First-principles data

## CoCu (P-6m2)
PBE results
lattice constant a: 2.497 Å
lattice constant c: 4.271 Å
density: 8.819 g/cm³
mean distance to the nearest neighbour: 2.497 Å
shortest distance between two atoms: 2.497 Å

## IrLaSi3 (I4mm), Al-for-Si substitution (Al_Si) (5-fold site), on 1 of 15 sublattice sites
r2SCAN results
lattice constant a: 4.295 Å
lattice constant c: 9.905 Å
mean distance from the doped site to its 5 nearest neighbours: 2.633 Å
change in volume per atom: 0.686 %